Q: What does r2SCAN+rVV10 give for Ta on Ga's site in zinc-blende GaSb in F-43m?
A: The Ta–Sb nearest-neighbour bond length for charge +1 is 2.71 Å, the off-center displacement of Ta (charge state +1) is 0.14 Å, the Ta–Sb nearest-neighbour bond length for charge 0 is 2.71 Å and the off-center displacement of Ta (charge state 0) is 0.08 Å.